When Hf₂CuSn [P4/mmm] is calculated with SevenNet-l3i5 (machine-learned potential), the GH is 36.56 GPa, the modulus of elasticity (Hill average) is 98.86 GPa, the C11 is 146.6 GPa, the C12 is 80.89 GPa, the C13 is 101.4 GPa and the C33 is 145.4 GPa.

When Be2SnZn2Te5 [Imm2] is calculated with MACE-MPA-0 (machine-learned potential) (remark: doubtful: the cell is unstable against strain in DFT), the GH is 8.75 GPa, the modulus of elasticity (Hill average) is 24.39 GPa, the Hill-averaged Poisson ratio is 0.394, the longitudinal wave speed cL in a polycrystal is 3.110 km/s, the polycrystalline transverse sound velocity is 1.303 km/s and the ΘD (elastic) is 142.5 K.

We ran PET-MAD-S 1.6 (machine-learned potential) on Ba₂SrPbTe₃S [Pm] and found that its GH is 19.21 GPa, its modulus of elasticity (Hill average) is 48.36 GPa, its highest Γ-point phonon frequency of the simulation cell is 173.6 1/cm, its alloy formation enthalpy from the P2/m parent compounds Ba₂SrPbTe₄ and Ba₂SrPbS₄ is 26.66 meV/atom, its Hill-averaged Poisson ratio is 0.258 and its longitudinal wave speed cL in a polycrystal is 3.287 km/s.

When Cu₃Hg₂In₃Te₈ [P4̄] is calculated with SevenNet-l3i5 (machine-learned potential), the GH is 15.97 GPa, the modulus of elasticity (Hill average) is 42.22 GPa, the C11 is 51.72 GPa, the C12 is 32.95 GPa, the C13 is 33.35 GPa and the C33 is 53.15 GPa.

We ran SevenNet-0 (machine-learned potential) on InGa₃Sb₂As₂ [Amm2] and found that its GH is 17.68 GPa, its modulus of elasticity (Hill average) is 46.85 GPa, its Hill-averaged Poisson ratio is 0.325, its Vickers hardness HV from an empirical formula is 2.670 GPa, its longitudinal wave speed cL in a polycrystal is 3.598 km/s and its polycrystalline transverse sound velocity is 1.833 km/s.

When NaSnH [Ama2] is calculated with PET-OMAD-S (machine-learned potential), the GH is 9.98 GPa, the modulus of elasticity (Hill average) is 25.73 GPa, the Hill-averaged Poisson ratio is 0.289, the longitudinal wave speed cL in a polycrystal is 2.990 km/s, the polycrystalline transverse sound velocity is 1.630 km/s and the ΘD (elastic) is 196.1 K.

When Al₃B₂As₄Sb [R3m] is calculated with PET-MAD-S 1.6 (machine-learned potential), the GH is 46.15 GPa, the modulus of elasticity (Hill average) is 115.7 GPa, the C11 is 131.3 GPa, the C12 is 39.63 GPa, the C13 is 45.05 GPa and the C33 is 191.8 GPa.

We ran MACE-MPA-0 (machine-learned potential) on Be₂Hg₂ZnS₅ [I4̄m2] and found that its GH is 28.93 GPa, its modulus of elasticity (Hill average) is 75.81 GPa, its C11 is 112.2 GPa, its C12 is 26.73 GPa, its C13 is 55.26 GPa and its C33 is 102.2 GPa.

When WTa2S2Se4 [Cm] is calculated with rVV10, the GH is 29.06 GPa, the modulus of elasticity (Hill average) is 73.27 GPa and the Hill-averaged Poisson ratio is 0.261.

We ran MACE-MPA-0 (machine-learned potential) on ScZrCdZn [P4mm] and found that its GH is 30.81 GPa, its modulus of elasticity (Hill average) is 81.01 GPa, its C11 is 93.01 GPa, its C12 is 56.03 GPa, its C13 is 69.03 GPa and its C33 is 81.07 GPa.

We ran MACE-MPA-0 (machine-learned potential) on Zr₃W₃Ge₂Si [P6̄2m] and found that its GH is 91.57 GPa, its modulus of elasticity (Hill average) is 235.5 GPa, its C11 is 293.2 GPa, its C12 is 130.0 GPa, its C13 is 123.9 GPa and its C33 is 307.0 GPa.

When Ti2NbAl3 [Cmmm] is calculated with PET-OMAD-S (machine-learned potential), the GH is 63.95 GPa, the modulus of elasticity (Hill average) is 161.7 GPa, the Hill-averaged Poisson ratio is 0.264, the longitudinal wave speed cL in a polycrystal is 6.535 km/s, the polycrystalline transverse sound velocity is 3.699 km/s and the ΘD (elastic) is 486.4 K.

When Zr2HfC2N [P-3m1] is calculated with PET-OMAD-S (machine-learned potential), the GH is 156.6 GPa, the modulus of elasticity (Hill average) is 382.8 GPa, the C11 is 430.2 GPa, the C12 is 118.5 GPa, the C13 is 141.9 GPa and the C33 is 403.8 GPa.

When ordered ZnS₀.₄Te₀.₆ [I4̄m2] is calculated with Stillinger-Weber (force field), the GH is 25.44 GPa, the modulus of elasticity (Hill average) is 68.77 GPa, the C11 is 143.9 GPa, the C12 is 53.14 GPa, the C13 is 57.95 GPa and the C33 is 87.81 GPa.

We ran PBEsol on In₂Al₅P₃Sb₄ [R3m] and found that its GH is 28.81 GPa, its modulus of elasticity (Hill average) is 74.26 GPa, its C11 is 100.3 GPa, its C12 is 39.96 GPa, its C13 is 32.81 GPa and its C33 is 115.9 GPa.

When VMnZn [I4mm] is calculated with MACE-MPA-0 (machine-learned potential), the GH is 73.29 GPa, the modulus of elasticity (Hill average) is 184.8 GPa, the C11 is 203.8 GPa, the C12 is 105.0 GPa, the C13 is 85.37 GPa and the C33 is 200.7 GPa.